hydrogenated amorphous silicon carbonitride (SiCN:H) with 39% H (modelled as Si36N22C28H54), reaction Si-N + H2S → Si-SH + H-N of one molecule with one Si-N bond, at one 1.77 Å bond picked for a low transition state, with the attacked Si bonded to 2 N and 2 C, and the leaving N to 1 H and 2 Si at angles of 116° and 118° to the bond by PBE0-D3(BJ) on r2SCAN+rVV10 geometries (remark: the glass is a bond-switching model; the highest of 2 saddles; the attacked bond doesn't fully break; a higher saddle may lie on the way) → theoretical Γ-point band gap of the cell at the transition state 4.78 eV
porous organosilicate glass (SiCOH) with two methyl groups to three Si (modelled as Si27C18O45H54), reaction Si-O + NH3 → Si-NH2 + H-O of one molecule with one Si-O bond, at one 1.64 Å bond picked for a low transition state, with the attacked Si bonded to 3 O and 1 C, and the leaving O to 2 Si at an angle of 128° to the bond by PBE0-D3(BJ) on r2SCAN+rVV10 geometries (remark: the glass is a bond-switching model) → theoretical Eg(Γ) before the molecule arrives 7.82 eV, theoretical cell bandgap at the Γ point with the molecule adjacent, prior to reaction 6.52 eV, theoretical Γ-point band gap of the cell at the transition state 6.91 eV, theoretical cell bandgap at the Γ point after the reaction 7.35 eV
a-Si:H supercell of composition H12Si108 (hydrogen atomic fraction 10%), reaction Si-Si + H2O → Si-OH + H-Si of one molecule with one Si-Si bond, at one 2.37 Å bond picked as typical, with the attacked Si bonded to 4 Si, and the leaving Si to 4 Si at angles of 90°, 96° and 116° to the bond by PBE0-D3(BJ) on r2SCAN+rVV10 geometries (remark: a learned potential made the glass; the highest of 2 saddles; a higher saddle may lie on the way) → theoretical Γ-point band gap of the cell at the transition state 1.71 eV
non-crystalline SiO2, reaction Si-O + CH3OH → Si-OCH3 + H-O of one molecule with one Si-O bond, at one 1.64 Å bond picked for a low transition state, with the attacked Si bonded to 4 O, and the leaving O to 2 Si at an angle of 128° to the bond by PBE0-D3(BJ) on r2SCAN+rVV10 geometries (remark: a learned potential made the glass) → theoretical Eg(Γ) before the molecule arrives 8.24 eV, theoretical cell bandgap at the Γ point with the molecule adjacent, prior to reaction 6.58 eV, theoretical Γ-point band gap of the cell at the transition state 8.10 eV, theoretical cell bandgap at the Γ point after the reaction 7.92 eV
amorphous SiBCN with 8% H (modelled as Si28B24N54C8H10), reaction Si-N + HF → Si-F + H-N of one molecule with one Si-N bond, at one 1.83 Å bond picked for a low product, with the attacked Si bonded to 3 N and 1 C, and the leaving N to 1 B and 2 Si at angles of 97° and 127° to the bond by r2SCAN+rVV10 (remark: the glass is a bond-switching model; this glass's gap and easiest reactions may be those of defects) → theoretical Eg(Γ) before the molecule arrives 2.67 eV, theoretical cell bandgap at the Γ point with the molecule adjacent, prior to reaction 2.67 eV, theoretical Γ-point band gap of the cell at the transition state 2.66 eV, theoretical cell bandgap at the Γ point after the reaction 2.59 eV
Si-rich hydrogenated amorphous silicon nitride (a-SiN:H, 13 at.% H, Si52N56H16 supercell), reaction Si-H + H2O → Si-OH + H2 of one molecule with one Si-H bond, at one 1.48 Å bond picked as typical, with the attacked Si bonded to 1 H and 3 N, and the leaving H to 1 Si by PBE0-D3(BJ) on r2SCAN+rVV10 geometries (remark: the glass is a bond-switching model) → theoretical Eg(Γ) before the molecule arrives 3.99 eV, theoretical cell bandgap at the Γ point with the molecule adjacent, prior to reaction 3.97 eV, theoretical Γ-point band gap of the cell at the transition state 3.98 eV, theoretical cell bandgap at the Γ point after the reaction 4.02 eV
amorphous Al2SiO5, reaction Al-O + H2O → Al-OH + H-O of one molecule with one Al-O bond, at one 1.8 Å bond picked as typical, with the attacked Al bonded to 4 O, and the leaving O to 3 Al at angles of 123° and 127° to the bond by r2SCAN+rVV10 (remark: a learned potential made the glass) → theoretical Eg(Γ) before the molecule arrives 4.51 eV, theoretical cell bandgap at the Γ point with the molecule adjacent, prior to reaction 4.60 eV
borophosphosilicate glass with three B and two P to 14 Si (modelled as Si28B6P4O75), reaction P-O + NH3 → P-NH2 + H-O of one molecule with one P-O bond, at one 1.58 Å bond picked for a low transition state and for a low product, with the attacked P bonded to 4 O, and the leaving O to 1 P and 1 Si at an angle of 122° to the bond by PBE0-D3(BJ) on r2SCAN+rVV10 geometries (remark: the glass is a bond-switching model) → theoretical Eg(Γ) before the molecule arrives 7.63 eV, theoretical cell bandgap at the Γ point with the molecule adjacent, prior to reaction 7.69 eV, theoretical Γ-point band gap of the cell at the transition state 6.84 eV, theoretical cell bandgap at the Γ point after the reaction 7.66 eV
amorphous HfO2, reaction Hf-O + CH3OH → Hf-OCH3 + H-O of one molecule with one Hf-O bond, at one 2.4 Å bond picked for a low transition state, with the attacked Hf bonded to 6 O, and the leaving O to 4 Hf at angles of 88°, 122° and 132° to the bond by PBE0-D3(BJ) on r2SCAN+rVV10 geometries (remark: a learned potential made the glass) → theoretical Eg(Γ) before the molecule arrives 6.44 eV, theoretical cell bandgap at the Γ point with the molecule adjacent, prior to reaction 6.41 eV
non-crystalline TiO2, reaction Ti-O + H2 → Ti-H + H-O of one molecule with one Ti-O bond, at one 1.92 Å bond picked as typical, with the attacked Ti bonded to 6 O, and the leaving O to 3 Ti at angles of 97° and 155° to the bond by r2SCAN+rVV10 (remark: a learned potential made the glass) → theoretical Eg(Γ) before the molecule arrives 3.00 eV, theoretical cell bandgap at the Γ point with the molecule adjacent, prior to reaction 2.95 eV
non-crystalline LaAlO3, reaction La-O + HF → La-F + H-O of one molecule with one La-O bond, at one 2.5 Å bond picked as typical, with the attacked La bonded to 8 O, and the leaving O to 1 Al and 3 La at angles of 92°, 98° and 104° to the bond by PBE0-D3(BJ) on r2SCAN+rVV10 geometries (remark: a learned potential made the glass) → theoretical Eg(Γ) before the molecule arrives 5.87 eV
hydrogenated amorphous silicon carbonitride (SiCN:H) with 21% H (modelled as Si46N32C26H28), reaction Si-C + NH3 → Si-NH2 + H-C of one molecule with one Si-C bond, at one 1.96 Å bond picked for a low transition state, with the attacked Si bonded to 1 H and 3 C, and the leaving C to 4 Si at angles of 87°, 99° and 117° to the bond by PBE0-D3(BJ) on r2SCAN+rVV10 geometries (remark: the glass is a bond-switching model; this glass's gap and easiest reactions may be those of defects) → theoretical Eg(Γ) before the molecule arrives 4.65 eV, theoretical cell bandgap at the Γ point with the molecule adjacent, prior to reaction 4.66 eV, theoretical cell bandgap at the Γ point after the reaction 4.58 eV
Si40O40N18C10H14 model of amorphous SiOCN with 11 at.% hydrogen, reaction Si-N + H2 → Si-H + H-N of one molecule with one Si-N bond, at one 1.71 Å bond picked as typical, with the attacked Si bonded to 1 O and 3 N, and the leaving N to 3 Si at angles of 117° and 135° to the bond by r2SCAN+rVV10 (remark: the glass is a bond-switching model) → theoretical Eg(Γ) before the molecule arrives 4.89 eV, theoretical cell bandgap at the Γ point with the molecule adjacent, prior to reaction 4.92 eV
amorphous SiO2 containing one OH for every six silicon atoms (simulated as Si36O75H6), reaction Si-OH + NH3 → Si-NH2 + H2O of one molecule with one Si-OH bond, at one 1.61 Å bond picked for a low transition state, with the attacked Si bonded to 4 O, and the leaving O to 1 H and 1 Si at an angle of 131° to the bond by PBE0-D3(BJ) on r2SCAN+rVV10 geometries (remark: the glass is a bond-switching model) → theoretical Eg(Γ) before the molecule arrives 8.26 eV, theoretical cell bandgap at the Γ point with the molecule adjacent, prior to reaction 6.46 eV, theoretical cell bandgap at the Γ point after the reaction 6.85 eV
non-crystalline Si4O5N2, reaction Si-O + HF → Si-F + H-O of one molecule with one Si-O bond, at one 1.59 Å bond picked as typical, with the attacked Si bonded to 4 O, and the leaving O to 2 Si at an angle of 128° to the bond by PBE0-D3(BJ) on r2SCAN+rVV10 geometries (remark: a learned potential made the glass; the attacked bond doesn't fully break; a higher saddle may lie on the way) → theoretical Γ-point band gap of the cell at the transition state 6.71 eV
non-crystalline In2O3, reaction In-O + HF → In-F + H-O of one molecule with one In-O bond, at one 2.08 Å bond picked for a low transition state, with the attacked In bonded to 5 O, and the leaving O to 3 In at angles of 118° and 119° to the bond by PBE0-D3(BJ) on r2SCAN+rVV10 geometries (remark: a learned potential made the glass; the molecule falls apart with no barrier; the attacked bond doesn't fully break) → theoretical cell bandgap at the Γ point after the reaction 2.90 eV